Calculated properties

r²SCAN gives Ga₂V₂S₅ (R-3m, #166) a net magnetic moment μ of 0.00 μB per atom.
r²SCAN gives InWN3 (R-3) a net magnetic moment μ of 0.00 μB per atom.